Calculated properties

When RaCaGe (P4/nmm) is calculated with DFT-r2SCAN, the avg. Bader vol. (Ra) is 38.5 Å3, the avg. Bader vol. (Ca) is 16.3 Å3 and the avg. Bader vol. (Ge) is 52.3 Å3.
We ran DFT-r2SCAN on Mg3Ir2PdIn3 (P-62m) and found that its avg. Bader vol. (Mg) is 5.9 Å3, its avg. Bader vol. (Ir) is 29.7 Å3, its avg. Bader vol. (Pd) is 22.4 Å3 and its avg. Bader vol. (In) is 20.8 Å3.
When Y₂Ti₂SiO₉ (C2/m) is calculated with DFT-r2SCAN, the avg. Bader vol. (Y) is 12.8 Å3, the avg. Bader vol. (Ti) is 6.7 Å3, the avg. Bader vol. (Si) is 2.7 Å3 and the avg. Bader vol. (O) is 13.3 Å3.
When Rb₃Ac₃PuO₈ (R-3m) is calculated with r2SCAN+U, the avg. Bader vol. (Rb) is 26.9 Å3, the avg. Bader vol. (Ac) is 23.6 Å3, the avg. Bader vol. (Pu) is 17.1 Å3 and the avg. Bader vol. (O) is 18.2 Å3.